First-principles data

r2SCAN with half a core hole predicts that an O atom (of a hydroxyl; neighbours Ga at 2.00 Å (which has 4 O), Zn at 2.04 Å (4 O), Zn at 2.10 Å (4 O); H at 0.983 Å; 0.98 Å from the defect) at interstitial H (charge +1; as a hydroxyl; nearest metals Ga at 2.4 Å, Zn at 2.4 Å, Zn at 2.6 Å, Zn at 2.9 Å and Zn at 3.2 Å) in amorphous InGaZnO4 (cooled at 270 K/ps) (remark: such values missed their lab check; a learned potential made the glass) has a shift of the onset of the O K-edge absorption (relative to the same atom without the defect) of 2.80 eV and a shift of the centroid of the O K-edge absorption (relative to the same atom without the defect) of 1.55 eV.